{"formula": "Sc2AuO2", "sg": "I4/mmm", "xc": "MACE-MPA-0 (machine-learned potential)", "remark": "doubtful: it relaxed to a cell whose proportions differ from the given one's by over 8%", "shear modulus (Hill average) [GPa]": 34.36, "Young's modulus (Hill average) [GPa]": 89.48, "elastic constant C11 [GPa]": 131.7, "elastic constant C12 [GPa]": 66.60, "elastic constant C13 [GPa]": 48.86, "elastic constant C33 [GPa]": 98.76}
{"formula": "ZrTa2VSi2", "sg": "Cm", "xc": "MACE-MPA-0 (machine-learned potential)", "remark": "without LO-TO splitting", "top optical phonon [cm-1]": 329}
{"formula": "Cs2KRhCl6", "sg": "Fm-3m", "xc": "r²SCAN", "lattice constant a [Å]": 10.65, "density [g/cm³]": 3.414, "mean distance to the nearest neighbour [Å]": 2.701}
{"formula": "CsSnGaF6", "sg": "P1", "case": "-1.2% uniaxial strain along [001]", "xc": "r²SCAN", "remark": "doubtful", "lowest optical phonon at the zone centre (negative if imaginary) [cm⁻¹]": 26.96}